formula	system	method	remark	result
Si vacancy near the SiO2/Si0.75Ge0.25(110) interface (Si0.75Ge0.25 strained to Si)	6.5 Å into Si0.75Ge0.25 from interface 2, local environment 2 Ge + 2 Si	HISS	one site in one model; the same calculation in HSE06 missed its lab check	+1/0 trap level above the Si0.75Ge0.25 valence band edge 0.00 eV; 0/-1 trap level above the Si0.75Ge0.25 valence band edge 0.79 eV
O_i near the HfO2/SiO2/Si0.75Ge0.25(001) interface (Si0.75Ge0.25 strained to Si)	0.0 Å into the Si0.75Ge0.25 from interface 1, the upper (001) face of Si0.75Ge0.25 against SiO2, bonded to 2 Si at charge 0, bonded to 2 Si at charge -2	TASK	one site in one model; one charge is only metastable; its rebonding leaves an atom further out short of a bond; the defect moves or rebonds away from this site; not converged with the cell's size; the same calculation in HSE06 missed its lab check	0/-1 trap level above the Si0.75Ge0.25 valence band edge 3.34 eV; 0/-2 trap level above the Si0.75Ge0.25 valence band edge 2.09 eV
Fe on Si's site near the interface of pseudomorphic Si0.75Ge0.25 on Si(001)	2.1 Å inside the Si0.75Ge0.25 layer from interface no. 1, 4-fold Si coordination	DFT-r2SCAN	one site in one model	0/-1 trap level above the Si0.75Ge0.25 valence band edge 0.23 eV